Task: estimate the r2SCAN+D3(BJ) result for Ge incorporated on the In sublattice (GeIn) (site 2 of 2) in ordered In0.6Al0.4As [I-4m2, #119] (site fraction 1/9).
Answer: ΔE_sub 1.53 eV

Task: estimate the DFT-PBEsol result for the (001) surface of cobalt selenide (Co5Se8) [F-43m, #216] (4.8 Å thick film).
Answer: WF 4.93 eV

Task: estimate the r2SCAN+D3(BJ) result for a sheet of CdI2 [P-3m1] (3 layers).
Answer: theoretical electronic band gap 2.76 eV
When bulk CdI2 (phase not stated) is measured, the band gap is 3.48 eV.

Q: What does DFT-r2SCAN give for N incorporated on the C sublattice (NC) in magnesium titanium carbide (MgTi2C) [R3m, #160] (site fraction 1/7)?
A: The density of states N(E) averaged over approximately EF ± 0.4 eV is 0.653 states/eV per atom.